{"compound": "reaction Ni(CH2CHCH2)Cp(g) + SiH2I2(g) → NiSi(s) + 8/5 CpH(g) + 1/5 H2(g) + 2 HI(g)", "method": "rev-vdW-DF2", "remark": "this method missed its lab check, putting depositions too far uphill", "electronic reaction energy [eV]": -0.08, "reaction free energy with each gas at 1 bar (200 °C) [eV]": -1.28, "reaction free energy with each gas at 1 bar (300 °C) [eV]": -1.50, "reaction free energy with each gas at 1 bar (400 °C) [eV]": -1.71}
{"compound": "reaction Ru(acac)2(CO)2(g) + 19/2 O2(g) → Ru(s) + 6 CO2(g) + 6 CO(g) + 7 H2O(g)", "system": "acac: acetylacetonate", "method": "optB88-vdW//rev-vdW-DF2", "remark": "this method missed its lab check, putting depositions too far uphill", "electronic reaction energy [eV]": -32.08, "reaction free energy with each gas at 1 bar (200 °C) [eV]": -38.32, "reaction free energy with each gas at 1 bar (300 °C) [eV]": -39.56, "reaction free energy with each gas at 1 bar (400 °C) [eV]": -40.80}
{"compound": "reaction 2 RuAl(s) + Ru(tmm)(CO)3(g) → Al2O3(s) + 3 Ru(s) + 11/2 C(s) + 3/2 CH4(g)", "system": "tmm: trimethylenemethane", "method": "optB88-vdW//rev-vdW-DF2", "remark": "this method missed its lab check, putting depositions too far uphill", "electronic reaction energy [eV]": -11.56, "reaction free energy with each gas at 1 bar (200 °C) [eV]": -11.00, "reaction free energy with each gas at 1 bar (300 °C) [eV]": -10.88, "reaction free energy with each gas at 1 bar (400 °C) [eV]": -10.75}
{"compound": "reaction 32 Mo(s) + Mo(acac)3(g) → 15 Mo2C(s) + 3 MoO2(s) + 21/2 H2(g)", "system": "acac: acetylacetonate", "method": "RPBE//rev-vdW-DF2", "remark": "this method missed its lab check, putting depositions too far uphill", "electronic reaction energy [eV]": -6.41, "reaction free energy with each gas at 1 bar (200 °C) [eV]": -13.66, "reaction free energy with each gas at 1 bar (300 °C) [eV]": -14.59, "reaction free energy with each gas at 1 bar (400 °C) [eV]": -15.57}
{"compound": "reaction Co(EtCp)2(g) + Al(CH3)3(g) → CoAl(s) + 31/14 cyclo[C(CHCH3)CHCHCHCH](g) + 23/14 H2(g) + 3/2 CH4(g)", "method": "RPBE//rev-vdW-DF2", "remark": "this method missed its lab check, putting depositions too far uphill", "electronic reaction energy [eV]": 0.22, "reaction free energy with each gas at 1 bar (200 °C) [eV]": -2.02, "reaction free energy with each gas at 1 bar (300 °C) [eV]": -2.41, "reaction free energy with each gas at 1 bar (400 °C) [eV]": -2.80}
{"compound": "reaction Rh(EtCp)(CO)2(g) + 37/4 O2(g) → Rh(s) + 7 CO2(g) + 2 CO(g) + 9/2 H2O(g)", "method": "RPBE//rev-vdW-DF2", "remark": "this method missed its lab check, putting depositions too far uphill", "electronic reaction energy [eV]": -36.18, "reaction free energy with each gas at 1 bar (200 °C) [eV]": -38.03, "reaction free energy with each gas at 1 bar (300 °C) [eV]": -38.44, "reaction free energy with each gas at 1 bar (400 °C) [eV]": -38.85}
{"compound": "reaction Al(C2H5)3(g) + 1/3 [CuI]3(g) → Cu(s) + Al(C2H5)2I(g) + 1/2 C2H4(g) + 1/2 C2H6(g)", "method": "rev-vdW-DF2", "remark": "this method missed its lab check, putting depositions too far uphill", "electronic reaction energy [eV]": -0.94, "reaction free energy with each gas at 1 bar (200 °C) [eV]": -1.31, "reaction free energy with each gas at 1 bar (300 °C) [eV]": -1.39, "reaction free energy with each gas at 1 bar (400 °C) [eV]": -1.47}
{"compound": "reaction 9 NiSi2(s) + Ni(tmeda)Cl2(g) → 1/2 Si3N4(s) + 10 NiSi(s) + 6 SiC(s) + 1/2 SiCl4(g) + 8 H2(g)", "system": "tmeda: tetramethylethylenediamine", "method": "optB88-vdW//rev-vdW-DF2", "remark": "this method missed its lab check, putting depositions too far uphill", "electronic reaction energy [eV]": -8.16, "reaction free energy with each gas at 1 bar (200 °C) [eV]": -13.84, "reaction free energy with each gas at 1 bar (300 °C) [eV]": -14.64, "reaction free energy with each gas at 1 bar (400 °C) [eV]": -15.46}